SevenNet-0 (machine-learned potential) run on BaSnAs [P21/m] finished: formation energy = -0.73 eV/atom
DFT-LDA run on ZrW [Fd-3m] finished: formation energy = 0.09 eV/atom
AM05 run on MnNi3Ga2 [P-3m1] (remark: doubtful: it includes the strain energy of another functional's geometry) finished: formation energy = -0.35 eV/atom
HSE06 hybrid DFT run on PbSc2GeO6 [R3] (remark: doubtful: it includes the strain energy of another functional's geometry) finished: formation energy = -2.52 eV/atom
DFT (PBEsol) run on ordered GaP0.25As0.75 [P-4m2] finished: formation energy = -0.33 eV/atom
r2SCAN meta-GGA run on Sc2Fe3Ir [R-3m] (remark: doubtful) finished: formation energy = -0.49 eV/atom
r2SCAN+SOC run on Cu2ZnSiS2Te2 [C2] finished: formation energy = -0.41 eV/atom
PET-MAD-S 1.6 (machine-learned potential) run on GaP3 [R-3m] finished: formation energy = -0.11 eV/atom
HSE06 hybrid DFT run on ordered Mg0.2Hg0.2Zn0.6S0.6Te0.4 [Cm] finished: formation energy = -0.77 eV/atom
PET-OMat-S (machine-learned potential) run on CsGaAsH [P3m1] finished: formation energy = -0.36 eV/atom
r2SCAN meta-GGA run on SrAg2InGe [Imm2] finished: formation energy = -0.36 eV/atom
r2SCAN+D3(BJ)-ATM run on Fr2NaGaCl3F3 [Fmm2] finished: formation energy = -2.44 eV/atom
optB86b-vdW run on Zr2FeIn [P4/mmm] finished: formation energy = -0.26 eV/atom
vdW-DF-cx run on CuHg2GaSe4 [I-4] finished: formation energy = -0.33 eV/atom
DFT (PBEsol) run on ordered In0.5Al0.5P0.25Sb0.75 [P3m1] finished: formation energy = -0.12 eV/atom
r2SCAN meta-GGA run on Mo2CuC [P63/mmc] finished: formation energy = 0.13 eV/atom